First-principles data

compound & symmetry & functional & result \\
\hline
W₂RhIr₂B₅ & Imm2 & DFT-r2SCAN & shortest B–B distance 1.76 angstrom; closest Rh–B contact distance 2.17 angstrom; closest Ir–B contact distance 2.19 angstrom; closest W–B contact distance 2.21 angstrom \\
Y₁₃Ru₂ & P1̄ & DFT-r2SCAN & closest Y–Ru contact distance 2.70 angstrom; shortest Y–Y distance 3.56 angstrom \\
Zr4InSi & P4/mcc & DFT-r2SCAN & shortest In–In distance 2.77 angstrom; shortest Si–Si distance 2.77 angstrom; closest Zr–Si contact distance 2.82 angstrom \\
TiCr2Ni9 & P4/mmm & DFT-r2SCAN & closest Cr–Ni contact distance 2.48 angstrom; shortest Ni–Ni distance 2.50 angstrom; closest Ti–Ni contact distance 2.51 angstrom \\
Tb3Co3Ga & Cmcm & DFT-r2SCAN & shortest Co–Co distance 2.30 angstrom; closest Co–Ga contact distance 2.48 angstrom; closest Tb–Co contact distance 2.82 angstrom \\
Te₃Se & P4/mmm & r²SCAN+rVV10 & closest Te–Se contact distance 3.09 angstrom; shortest Te–Te distance 3.09 angstrom \\
FeOsTe₄ & P2/m & DFT-r2SCAN & closest Fe–Te contact distance 2.56 angstrom; closest Os–Te contact distance 2.64 angstrom \\
Cs₂KNaH₄ & P2/m & DFT-r2SCAN & closest Na–H contact distance 2.62 angstrom; closest K–H contact distance 2.79 angstrom; closest Cs–H contact distance 3.02 angstrom \\
Cs₈At₃Cl₄ & C2/m & r²SCAN+rVV10 & closest Cs–Cl contact distance 3.50 angstrom; closest Cs–At contact distance 3.70 angstrom \\
CsLiPuTe₃ & Cmcm & r²SCAN+rVV10 & closest Li–Te contact distance 2.74 angstrom; closest Pu–Te contact distance 3.06 angstrom; closest Cs–Te contact distance 3.81 angstrom \\
VSe₃ & P2₁/m & r²SCAN+rVV10 & shortest Se–Se distance 2.34 angstrom; closest V–Se contact distance 2.51 angstrom \\
Bi₂ZnSnO₆ & P2₁/c & DFT-r2SCAN & closest Sn–O contact distance 2.07 angstrom; closest Zn–O contact distance 2.10 angstrom; closest Bi–O contact distance 2.23 angstrom \\